DFT results

Q: What does r²SCAN give for cubic Rh3Ce (Pm-3m, cubic)?
A: The imaginary part of the interband dielectric function at 0.5 eV is 16, the imaginary part of the interband dielectric function at 0.75 eV is 42, the imaginary part of the interband dielectric function at 1 eV is 38, the imaginary part of the interband dielectric function at 1.25 eV is 37, the imaginary part of the interband dielectric function at 1.5 eV is 55 and the imaginary part of the interband dielectric function at 2 eV is 18.

Q: What does r2SCAN+rVV10 give for monoclinic C10H10Br2Cl4CuN2 (C2/c, monoclinic)?
A: The occupation n_2p per C atom is 2.8, the occupied C 2p band center relative to the valence band maximum is -5.39 eV, the occupation n_4p per Br atom is 4.9, the occupied Br 4p band center relative to the valence band maximum is -2.58 eV, the occupation n_3p per Cl atom is 5.6 and the occupied Cl 3p band center relative to the valence band maximum is -1.52 eV.

Q: What does r²SCAN give for tetragonal CoLiAs (P4/nmm, tetragonal) (remark: With all its spins parallel, the crystal lies 9.1 meV per spin above this order in r2SCAN, which is far less than in the model. So its spins don't follow the model, and none of these values can be relied on)?
A: The Curie-Weiss temperature θ_CW is -161 K.

Task: estimate the r2SCAN+rVV10 result for triclinic C7H5NO5Sr (P-1, triclinic).
Answer: occupation n_1s per H atom 0.6 and occupied H 1s band center relative to the valence band maximum -5.87 eV